Simulation summary

orthorhombic KNaLa₂Ag(BO₃)₃ (Ima2, #46) by r2SCAN meta-GGA -> bulk modulus 87 GPa
trigonal AgPt₁₇S₃₆ (P3̄m1, #164) by HSE06+D3 -> volume 16.7 Å³/atom
orthorhombic Zr₂GeAs (Cmcm, #63) by r2SCAN meta-GGA -> bulk modulus 121 GPa
triclinic Ti₈Ge₁₆O₄₇Te (P1, #1) by HSE06 hybrid DFT -> volume 13.1 Å³/atom
orthorhombic TlZnO(AsO₄) (Pnnm, #58) by r2SCAN meta-GGA -> volume 15.0 Å³/atom
monoclinic Ba₃NF₃ (P2₁/m, #11) by r2SCANh -> energy of formation -2.89 eV/atom
cubic SrPb₂Ir₃O₁₁ (Pn3̄, #201) by r2SCAN meta-GGA -> volume 12.8 Å³/atom
orthorhombic Ca₁₅Eu(O₂)₁₆ (Amm2, #38) by HSE06 hybrid DFT -> theoretical band gap 2.26 eV
triclinic Bi₄MgO₈ (P1̄, #2) by r2SCAN meta-GGA -> shear modulus 43 GPa, Young's modulus 111 GPa
In4AsP3 (I-42m), (102) surface by r2SCAN+rVV10 -> surface energy 0.81 J/m2
Sc2Ni2Cu5 (C2/m) by DFT (PBEsol) -> theoretical band gap 0.00 eV
tetragonal KGdSnO₄ (P4̄2₁m, #113) by r2SCAN meta-GGA -> density 6.02 g/cm³, energy above competing phases 51 meV/atom, cohesive energy 5.27 eV/atom
tetragonal Hf₄AuH₃ (P4̄m2, #115), (001)-oriented surface, slab: large by BEEF-vdW, on RPBE's structures -> adsorption energy of H by BEEF-vdW 0.42 eV, adsorption energy of S by BEEF-vdW -0.91 eV, adsorption energy of H less that of S by BEEF-vdW 1.33 eV
RbCuMo2O8 (P-3) by HSE06 hybrid DFT -> theoretical band gap 2.69 eV
KNaSb(AsF6)F4 (P1) by r2SCAN+rVV10 -> bulk modulus 19 GPa
MgHfPd (P4/nmm), (001) surface by RPBE -> adsorption energy of H by RPBE -0.07 eV, adsorption energy of CO by RPBE -0.49 eV, adsorption energy of H less that of CO by RPBE 0.43 eV
orthorhombic WMo₃N₄ (Cmc2₁, #36) by r2SCAN meta-GGA -> net moment 0.00 μB/atom
monoclinic LiRh₄In₅ (C2/m, #12), (312̄)-oriented surface by r2SCAN+rVV10 -> surface energy 1.36 J/m2
orthorhombic Sr₂PtO₃ (Imm2, #44), (112)-oriented surface by r2SCAN+rVV10 (remark: may be polar) -> surface energy 1.26 J/m2
Si3P2S3 (Fm-3m) by r2SCAN meta-GGA -> net moment 0.00 μB/atom
KNbO2 (P-62m) by HSE06 hybrid DFT -> theoretical least direct gap 1.89 eV, theoretical band gap with spin-orbit coupling 1.84 eV
CoGe2 (I4/mcm) by r2SCAN meta-GGA -> energy of formation 0.06 eV/atom
triclinic CuScTi₁₁O₂₄ (P1̄, #2) by r2SCAN+U -> energy of formation -3.20 eV/atom
KCuSi4O9 (C2/m) by HSE06 hybrid DFT -> theoretical least direct gap 4.42 eV